L12 TmIn₃(100) on top of hexagonal WC(101̄0) was studied in r2SCAN+rVV10, where its work of separation equals 2.96 J/m^2, its shortest nearest-neighbor distance across the interface equals 2.23 Å and its contact potential V_c equals -1.84 eV.
pyrochlore Gd₂Sn₂O₇(110) on top of orthorhombic CaCl₂(010) was studied in r2SCAN+rVV10, where its work of separation equals 0.728 J/m^2, its shortest nearest-neighbor distance across the interface equals 2.19 Å and its interface dipole potential step ΔV equals -1.33 eV.
hexagonal SrAg₅(101̄0) on top of monoclinic Co₂Al₉(001) was studied in r2SCAN+rVV10, where its work of separation equals 1.99 J/m^2, its shortest nearest-neighbor distance across the interface equals 2.49 Å and its contact potential V_c equals -0.173 eV.
Within r2SCAN+rVV10, body-centered cubic Ta(100) on top of rhombohedral CuAlO₂(011̄2) (remark: this method failed a lab check: work of separation) is found to have a work of separation of 2.11 J/m^2.
tetragonal CdZnTe₂(100) [zincblende (110)] on top of cubic ZnSe(110) was studied in r2SCAN+rVV10, where its work of separation equals 0.173 J/m^2, its shortest nearest-neighbor distance across the interface equals 2.73 Å and its interface dipole potential step ΔV equals -0.214 eV.
Within r2SCAN+rVV10, cubic InP(100) on top of cation-ordered rock-salt Li₃NbO₄(100), lattice match 2 is found to have a work of separation of 0.606 J/m^2, a shortest nearest-neighbor distance across the interface of 2.20 Å and an interface dipole potential step ΔV of 1.02 eV.
Within r2SCAN+rVV10, Fm-3m Ca(111) on P63/mmc Al5C3N(0001) (remark: this method failed a lab check: work of separation) is found to have a work of separation of 0.694 J/m^2.
face-centered cubic Al(111) on top of monoclinic MoO₂(101̄), lattice match 2 was studied in r2SCAN+rVV10, where its work of separation equals 2.80 J/m^2, its shortest nearest-neighbor distance across the interface equals 1.84 Å and its contact potential V_c equals -0.700 eV.
α-CaF₂(110) on top of cubic ZnS(110) was studied in r2SCAN+rVV10, where its work of separation equals 0.790 J/m^2, its shortest nearest-neighbor distance across the interface equals 2.08 Å and its interface dipole potential step ΔV equals -2.34 eV.
SiC(110) [F4̄3m] on top of cubic TiPtGe(110) was studied in r2SCAN+rVV10, where its work of separation equals 3.32 J/m^2, its shortest nearest-neighbor distance across the interface equals 2.07 Å and its interface dipole potential step ΔV equals 0.821 eV.
hexagonal Cd(101̄0) on top of monoclinic SrGa₄O₇(100) was studied in r2SCAN+rVV10 (remark: this method failed a lab check: work of separation), where its work of separation equals 1.51 J/m^2.
Within r2SCAN+rVV10, P4/mbm Nb3Si2(100) on R-3m KTbS2(0001) (remark: this method failed a lab check: work of separation) is found to have a work of separation of 0.439 J/m^2.